Calculated properties

PBE predicts that KLiHfF6 (space group P42/mmc) has a crystallographic density D$_{x}$ of 3.96 g/cc, a signed distance to the hull of all other phases (positive above) of 16 meV/atom and a cohesion energy of 5.17 eV/atom.

PBE predicts that tetragonal BaLaTe$_{4}$ (space group P4/nbm) has a crystallographic density D$_{x}$ of 6.00 g/cc, a signed distance to the hull of all other phases (positive above) of 122 meV/atom, a cohesion energy of 3.83 eV/atom and a Fermi-level density of states of 0.89 per eV per atom.

r2SCAN+U gives rhombohedral Na$_{2}$NiFe$_{2}$O$_{5}$ (space group R3m) a crystallographic density D$_{x}$ of 4.72 g/cc and a signed distance to the hull of all other phases (positive above) of 42 meV/atom.

r²SCAN gives KMgNiF7 (space group P-1) a crystallographic density D$_{x}$ of 3.40 g/cc, a signed distance to the hull of all other phases (positive above) of 59 meV/atom and a cohesion energy of 3.98 eV/atom.